{"compound": "amorphous InGaZnO₄ with an O vacancy, quenched at a rate of 3 K/ps", "system": "168-atom model no. 5", "method": "HISS", "remark": "a learned potential made the glass; not checked against measurements", "long-range migration barrier from the deepest site (charge +2) [eV]": 1.52}
{"compound": "amorphous gallium zinc oxide (Ga:Zn = 1:1 in atomic ratio) with interstitial hydrogen", "system": "162-atom model no. 2", "method": "HSE06 hybrid DFT", "remark": "a learned potential made the glass; the activation energy is too high, to judge by measurements", "long-range migration barrier from the deepest site (charge +1) [eV]": 1.32}
{"compound": "H interstitial in amorphous In-Ga-Zn-O (In:Ga:Zn = 5:1:6)", "system": "162-atom model no. 3", "method": "HISS", "remark": "a learned potential made the glass; the activation energy is too high, to judge by measurements; the highest saddle's energy is only estimated", "long-range migration barrier from the deepest site (charge +1) [eV]": 1.18}
{"compound": "amorphous indium tungsten oxide (In:W = 14:1 in atomic ratio) with interstitial hydrogen", "system": "156-atom model no. 1", "method": "r2SCAN meta-GGA", "remark": "a learned potential made the glass; the activation energy is too high, to judge by measurements", "long-range migration barrier from the deepest site (charge +1) [eV]": 1.46}
{"compound": "amorphous gallium zinc oxide (Ga:Zn = 5:1 in atomic ratio) with interstitial hydrogen", "system": "174-atom model no. 1", "method": "r2SCAN meta-GGA", "remark": "a learned potential made the glass; the activation energy is too high, to judge by measurements", "long-range migration barrier from the deepest site (charge +1) [eV]": 1.36}
{"compound": "O vacancy in a-Ga₂O₃", "system": "180-atom model no. 5", "method": "HSE06 (relaxed in HSE06)", "remark": "a learned potential made the glass; not checked against measurements", "long-range migration barrier from the deepest site (charge +2) [eV]": 2.12}
{"compound": "oxygen vacancy in 2:1:1 amorphous In-Ga-Zn oxide (In:Ga:Zn cation ratio)", "system": "171-atom model no. 8", "method": "r2SCAN meta-GGA", "remark": "a learned potential made the glass; not checked against measurements", "long-range migration barrier from the deepest site (charge +2) [eV]": 1.61}
{"compound": "amorphous indium zinc oxide (In:Zn = 5:1 in atomic ratio) with interstitial hydrogen", "system": "mean over samples", "method": "HSE06 hybrid DFT", "remark": "a learned potential made the glass; the activation energy is too high, to judge by measurements", "long-range migration barrier from the deepest site (charge +1) [eV]": 1.30}
{"compound": "amorphous indium gallium oxide (In:Ga = 1:1 in atomic ratio) with interstitial hydrogen", "system": "180-atom model no. 4", "method": "HSE06 (relaxed in HSE06)", "remark": "a learned potential made the glass; the activation energy is too high, to judge by measurements; the highest saddle's energy is only estimated", "long-range migration barrier from the deepest site (charge +1) [eV]": 1.46}
{"compound": "interstitial H in amorphous In-Ga-Zn oxide (In:Ga:Zn = 1:4:1)", "system": "174-atom sample no. 5", "method": "HSE06 hybrid DFT", "remark": "a learned potential made the glass; the activation energy is too high, to judge by measurements", "long-range migration barrier from the deepest site (charge +1) [eV]": 1.56}
{"compound": "oxygen vacancy in amorphous In–Zn–O (In:Zn = 1:5)", "system": "150-atom model no. 3", "method": "HSE06 hybrid DFT", "remark": "a learned potential made the glass; not checked against measurements; corrected for the glass's own relaxation; a lower path may be missing", "long-range migration barrier from the deepest site (charge +2) [eV]": 1.31}
{"compound": "interstitial H in amorphous In-Ga-Zn oxide (In:Ga:Zn = 1:2:1)", "system": "171-atom sample no. 2", "method": "HSE06 hybrid DFT", "remark": "a learned potential made the glass; the activation energy is too high, to judge by measurements", "long-range migration barrier from the deepest site (charge +1) [eV]": 1.28}
{"compound": "amorphous indium gallium oxide (In:Ga = 1:2 in atomic ratio) with interstitial hydrogen", "system": "mean over samples", "method": "DD-PBE0", "remark": "a learned potential made the glass; the activation energy is too high, to judge by measurements", "long-range migration barrier from the deepest site (charge +1) [eV]": 1.43}
{"compound": "oxygen vacancy in 2:1:3 amorphous In-Ga-Zn oxide (In:Ga:Zn cation ratio)", "system": "162-atom model no. 7", "method": "HSE06 (relaxed in HSE06)", "remark": "a learned potential made the glass; not checked against measurements", "long-range migration barrier from the deepest site (charge +2) [eV]": 1.48}
{"compound": "amorphous gallium zinc oxide (Ga:Zn = 2:1 in atomic ratio) with interstitial hydrogen", "system": "mean over samples", "method": "r2SCAN meta-GGA", "remark": "a learned potential made the glass; the activation energy is too high, to judge by measurements", "long-range migration barrier from the deepest site (charge +1) [eV]": 1.28}
{"compound": "oxygen vacancy in 1:1:4 amorphous In-Ga-Zn oxide (In:Ga:Zn cation ratio)", "system": "156-atom model no. 1", "method": "r2SCAN meta-GGA", "remark": "a learned potential made the glass; not checked against measurements", "long-range migration barrier from the deepest site (charge +2) [eV]": 1.55}